## tetragonal Al$_3$As$_2$P in I-4m2
HSE results
cell volume per atom: 22.0 Å³ per atom

## orthorhombic AgCu$_4$Pt$_4$Ti in Pmmm, pressurized to 10 GPa
HSE results
cell volume per atom: 13.5 Å³ per atom

## rhombohedral F$_6$FrOs in R-3m, +2% isotropic strain within the (10-10) plane
HSE results
cell volume per atom: 21.4 Å³ per atom

## rhombohedral CaSe$_3$TeZn$_3$ in R3m
GGA-PBEsol results
cell volume per atom: 26.4 Å³ per atom

## tetragonal Ag$_2$CuMo in I4/mmm
LDA results
cell volume per atom: 14.6 Å³ per atom

## monoclinic CsH$_2$N in Cm, +1% isotropic strain within the (100) plane
PET-MAD-S 1.6 (machine-learned potential) results
remark: doubtful: it relaxed to a cell whose proportions differ from the given one's by over 8%
cell volume per atom: 18.1 Å³ per atom

## Cs3RbPd2Te4 in C2, at 4 GPa
rev-vdW-DF2 results
cell volume per atom: 33.5 Å³ per atom

## monoclinic Hg$_3$STe$_4$Zn$_2$ in Cm
GGA-PBEsol results
cell volume per atom: 29.7 Å³ per atom

## tetragonal Si$_4$Sn in I-4m2
GFN1-xTB (tight binding) results
cell volume per atom: 23.7 Å³ per atom

## rhombohedral AlAs$_2$In$_3$Sb$_2$ in R3m
GGA-PBEsol results
cell volume per atom: 29.9 Å³ per atom

## orthorhombic LaNO$_2$Ti in I2$_1$2$_1$2$_1$
GGA-PBEsol results
cell volume per atom: 12.1 Å³ per atom

## trigonal Co$_2$Si$_2$Sn in P-3m1
r2SCAN-L results
cell volume per atom: 14.0 Å³ per atom

## orthorhombic BaCu$_2$HfSe$_4$ in I222
r²SCAN results
cell volume per atom: 27.2 Å³ per atom

## cubic HfInIrMg in F-43m
SCAN results
cell volume per atom: 17.6 Å³ per atom

## hexagonal BaPtZn in P6$_3$/mmc, +1% strain applied along the [11-20] axis
HSE results
cell volume per atom: 26.5 Å³ per atom

## trigonal HfS$_4$Se$_2$Zr$_2$ in P-3m1
PET-OMat-S+D3(BJ) (machine-learned potential) results
cell volume per atom: 22.6 Å³ per atom